Formula; Symmetry; System; Functional; Result
Si31C33; P-43m; temperature: 300; r2SCAN meta-GGA; "lattice thermal conductivity in its best direction at 300 K by the Boltzmann equation in r2SCAN 267.16 W/(m K); mean lattice thermal conductivity with one isotope of each element at 300 K by the Boltzmann equation in r2SCAN 288.67 W/(m K); share of the heat-carrying phonons' scattering that is by four-phonon collisions at 300 K by the Boltzmann equation in r2SCAN 1.3 %; free path beyond which half of the heat is carried at 300 K by the Boltzmann equation in r2SCAN 579.2 nm; lattice thermal conductivity along a at 300 K by the Boltzmann equation in r2SCAN 267.16 W/(m K); lattice thermal conductivity along b at 300 K by the Boltzmann equation in r2SCAN 267.16 W/(m K)"
K2TiMoO6; I4mm; -; r2SCAN meta-GGA; energy of formation -2.5 eV/atom